First-principles data

Compound	Symmetry	System	Functional	Remark	Result
C54 TiSi2	Fddd	(001) surface, 4.3 Å film	DFT-LDA	-	density of states within about 0.2 eV of the Fermi energy 0.784 states/eV per atom
W2MoS3Se3	-	I substituting for Se (site 3 of 3) in a sheet, 11.1% I	PBE0@PBE	doubtful	electron affinity (EA) 3.05 eV
ordered W0.5Mo0.5S2	Pmma, No. 51	freestanding sheet, 3 layers	optB88-vdW	-	electron affinity (EA) 4.50 eV
ordered In0.25Al0.75N	Cm, No. 8	-	GGA-PBEsol	-	unit cell dimension a 11.78 Å; b 3.205 Å; c lattice constant 5.572 Å